Within DFT (LDA), the (110) face of intermetallic Mn<sub>3</sub>Al (space group Fm-3m, #225) (8.1 Å film) (remark: not the ground state; doubtful: the cells may be in different spin or electronic states, so their differences needn't come from the stated change) is found to have a N(E) within ~0.2 eV of E<sub>F</sub> of 1.146 states/eV per atom, a spin polarization near E<sub>F</sub> of 5.50 % and a largest on-site spin moment of 2.828 μ_B.
Within optB88-vdW, the (101) face of intermetallic Zr<sub>2</sub>Ir (space group I4/mcm, #140) (6.4 Å film) is found to have a N(E) within ~0.2 eV of E<sub>F</sub> of 1.264 states/eV per atom.
Within WC, the (110) face of intermetallic WMo<sub>6</sub> (space group C2/m, #12) (8.7 Å film) is found to have a N(E) within ~0.2 eV of E<sub>F</sub> of 0.941 states/eV per atom.
The (110) face of intermetallic TiVMnFe (space group P4mm, #99) (4.1 Å film) was studied in DFT-PBE (remark: doubtful), where its N(E) within ~0.2 eV of E<sub>F</sub> equals 1.346 states/eV per atom.
The (110) face of scandium tantalum germanide (ScTaGe<sub>4</sub>) (space group F222, #22) (8.9 Å film) was studied in RPBE, where its N(E) within ~0.2 eV of E<sub>F</sub> equals 0.532 states/eV per atom.
Within DFT-PBEsol, the (001) face of intermetallic Ni<sub>2</sub>Cu<sub>3</sub> (space group Immm, #71) (12.4 Å film) (remark: doubtful) is found to have a N(E) within ~0.2 eV of E<sub>F</sub> of 0.873 states/eV per atom.
Within DFT-PBE, intermetallic NbTi (space group Cmmm, #65) is found to have a N(E) within ~0.2 eV of E<sub>F</sub> of 1.651 states/eV per atom and an average Fermi velocity of 3.674 10⁵ m/s.
Within DFT-PBEsol, the (110) face of intermetallic NiAgCu<sub>2</sub> (space group P4mm, #99) (5.7 Å film) is found to have a N(E) within ~0.2 eV of E<sub>F</sub> of 0.787 states/eV per atom.
Within DFT-PBEsol, the (010) face of palladium selenide (Pd<sub>7</sub>Se<sub>2</sub>) (space group P2<sub>1</sub>/c, #14) (5.3 Å film) is found to have a N(E) within ~0.2 eV of E<sub>F</sub> of 0.902 states/eV per atom.
Within AM05, platinum nickel silicide (PtNiSi) (space group I-4m2, #119) is found to have a N(E) within ~0.2 eV of E<sub>F</sub> of 0.516 states/eV per atom and an average Fermi velocity of 5.520 10⁵ m/s.
hafnium tantalum niobium carbide (Hf<sub>2</sub>TaNbC<sub>4</sub>) (space group P4/mmm, #123) was studied in DFT (LDA), where its N(E) within ~0.2 eV of E<sub>F</sub> equals 0.287 states/eV per atom.
A (010) film of TiSi (about 8 Å thick, with Hf for the outermost Ti) was studied in DFT-PBE, where its N(E) within ~0.2 eV of E<sub>F</sub> equals 0.698 states/eV per atom.